Calculated properties

the reaction MoO2I2* → MoOI2* + O* on Mo(111) was studied in RPBE//rev-vdW-DF2 (remark: it probably has a faster way to split), where its E_TS relative to the gas-phase reactant equals -4.77 eV.
the reaction Ru(tmm)(CO)3* → Ru(CH2C(CH)CH2)(CO)3* + H* on Ru(0001) precovered with 7.5 H per nm² (1.59 nm² cell, tmm: trimethylenemethane) was studied in rev-vdW-DF2 (remark: this method missed its lab check on clean surfaces' barriers), where its E_TS relative to the gas-phase reactant equals -2.81 eV and its TS energy shift, covered minus clean surface, gas-referenced equals 0.22 eV.